adlayer of acac on Ir(100), 1.86 nm² cell, acac: acetylacetonate / r²SCAN+rVV10//rev-vdW-DF2 (remark: not checked against measurements) / ΔE_f per adsorbate at θ = 0.5 nm⁻² (ref. CH₄(g), H₂O(g), H₂(g)) 3.87 eV / ΔE_f per adsorbate at θ = 1.1 nm⁻² (ref. CH₄(g), H₂O(g), H₂(g)) 3.80 eV / ΔE_f per adsorbate at θ = 1.6 nm⁻² (ref. CH₄(g), H₂O(g), H₂(g)) 3.80 eV / ΔE_f per adsorbate at θ = 2.1 nm⁻² (ref. CH₄(g), H₂O(g), H₂(g)) 4.00 eV / ΔE_f per adsorbate at θ = 2.7 nm⁻² (ref. CH₄(g), H₂O(g), H₂(g)) 4.09 eV / ΔE_f per adsorbate at θ = 3.2 nm⁻² (ref. CH₄(g), H₂O(g), H₂(g)) 4.46 eV